Simulation summary

Compound  Symmetry  Theory  Remark  Energy of mixing ΔE$_{mix}$ (reference states: NaRhSe$_2$ and NaInSe$_2$, both in space group R$\bar{3}$m) [meV/atom]
rhombohedral sodium indium rhodium selenide Na$_4$InRh$_3$Se$_8$  #166  TPSS  doubtful: it includes the strain energy of another functional's geometry  14.20
Na4In3RhSe8  R-3m  TPSS  doubtful: it includes the strain energy of another functional's geometry  9.336